First-principles data

At the BEEF-vdW level, AsCV3 in Cmcm, no. 63 (compare: elements) shows a formation energy calculated with the BEEF-vdW functional of -0.479 eV atom⁻¹ and a BEEF-vdW ensemble standard deviation of the formation energy of 0.152 eV atom⁻¹.
At the BEEF-vdW level, Li2BaCdAs2 in P3m1 (compare: elements) shows a formation energy calculated with the BEEF-vdW functional of -0.783 eV atom⁻¹ and a BEEF-vdW ensemble standard deviation of the formation energy of 0.124 eV atom⁻¹.
At the BEEF-vdW level, AlNaO8Si3 in P-4, no. 81 (compare: structure) shows a formation energy calculated with the BEEF-vdW functional of -2.771 eV atom⁻¹, a BEEF-vdW ensemble standard deviation of the formation energy of 0.243 eV atom⁻¹, a σ(ΔE) relative to the lower-energy polymorph reported in its trial of 6 meV atom⁻¹ and a fraction of the ensemble placing it below the lower-energy structure in its trial report of 0.0 %. As measured, AlNaO8Si3 (low albite, P-1) has a formation enthalpy of -3935.1 kJ/mol (298 K, from the elements, adjusted for consistency with phase equilibria).
At the BEEF-vdW level, B2 AlNi (compare: elements) shows a formation energy calculated with the BEEF-vdW functional of -0.659 eV atom⁻¹ and a BEEF-vdW ensemble standard deviation of the formation energy of 0.062 eV atom⁻¹. As measured, AlNi (Pm-3m) has a formation enthalpy of -118.4 kJ/mol, or -0.6136 eV/atom (cubic, 298 K).
At the BEEF-vdW level, Y4MgSe3S4 in Cm (compare: mixture) shows a formation energy calculated with the BEEF-vdW functional of -1.919 eV atom⁻¹, a BEEF-vdW ensemble standard deviation of the formation energy of 0.175 eV atom⁻¹, an uncertainty in the energy above the competing-phase mixture of 11 meV atom⁻¹ and a fraction of the ensemble in which it is lower in energy than the mixture of competing phases of 0.0 %.
According to BEEF-vdW, Br2Lu2N in P-3m1, no. 164 (compare: mixture) has a formation energy calculated with the BEEF-vdW functional of -1.623 eV atom⁻¹, a BEEF-vdW ensemble standard deviation of the formation energy of 0.147 eV atom⁻¹, an uncertainty in the energy above the competing-phase mixture of 35 meV atom⁻¹ and a fraction of the ensemble in which it is lower in energy than the mixture of competing phases of 3 %.
At the BEEF-vdW level, antifluorite Be2C (compare: elements) shows a formation energy calculated with the BEEF-vdW functional of -0.212 eV atom⁻¹ and a BEEF-vdW ensemble standard deviation of the formation energy of 0.198 eV atom⁻¹. In experiments on Be2C (Fm-3m), the formation enthalpy is -116.97 kJ/mol (298 K).
At the BEEF-vdW level, NTi (compare: elements) shows a formation energy calculated with the BEEF-vdW functional of -1.641 eV atom⁻¹ and a BEEF-vdW ensemble standard deviation of the formation energy of 0.229 eV atom⁻¹. Measurements on NTi (Fm-3m) find a formation enthalpy of -336 kJ/mol (NaCl type, 298 K).